DFT results

formula; space group; case; functional; remark; result
ZnCd2Te3; Cc; lithium on the cadmium site (Li(Cd)), Wyckoff site 4a, (x, y, z) = (0, 0.08, 0), atomic chemical potentials minimizing the defect formation energy; r2SCAN+rVV10 with HSE06 band edges; -; "formation energy with Fermi level at valence band top (charge +1) 1.61 eV; formation energy with Fermi level at valence band top (charge 0) 0.91 eV; formation energy with Fermi level at valence band top (charge -1) 0.96 eV"
SnZn2SiAs4; I-4; tin monovacancy (V(Sn)); r2SCAN with HSE06 band edges; further charges may be stable; emission width at 300 K (hole capture at charge -3) 0.19 eV
6H-perovskite Ru2YBa3O9; -; -; r2SCAN; -; "nearest neighbours (Ru–O) 1.93 Å; nearest neighbours (Y–O) 2.21 Å; nearest neighbours (Ba–O) 2.85 Å"
Ti5Ge1.5Si1.5; P6_3/mcm; chemically disordered alloy; r2SCAN; -; formation energy -0.8 eV/atom
TbKS2; R-3m; potassium monovacancy (V(K)); r2SCAN+rVV10 with HSE06 band edges; "further charges may be stable; 4f levels left out"; "transition level above valence band (+1/0) 0.29 eV; transition level below conduction band (+1/0) 2.91 eV; transition level above valence band (0/-1) 0.37 eV; transition level below conduction band (0/-1) 2.83 eV"
CdxZn1−xGeAs2 (x = 0.25); I-42d; chemically disordered alloy; HSE06; -; computed band gap 0.9 eV
Cu2Cd0.083Mg0.917SiSe4; Pmn21; random alloy; r2SCAN; -; "mixing energy 0.1 meV/atom; interaction parameter 0.011 eV per shared site; density 4.74 g/cm³; volume above Vegard's law 0.0 %"
GeAsS; Pnna; germanium monovacancy (V(Ge)), 4c site (0.25, 0, 0.24), most favorable growth conditions for this defect; r2SCAN+rVV10 with HSE06 band edges; further charges may be stable; "formation energy with Fermi level at valence band top (charge +2) 1.66 eV; formation energy with Fermi level at valence band top (charge +1) 2.19 eV; formation energy with Fermi level at valence band top (charge 0) 2.65 eV; formation energy with Fermi level at valence band top (charge -1) 3.43 eV; formation energy with Fermi level at valence band top (charge -2) 5.26 eV"